D019 Fe$_{3}$Sn in P6$_{3}$/mmc, #194, collinear AFM, moments changing sign from one (0001) plane to the next
functional: PBEsol
remark: doubtful: it includes the strain energy of another functional's geometry
energy relative to the ferromagnetically initialized state: 161.4 meV per Fe atom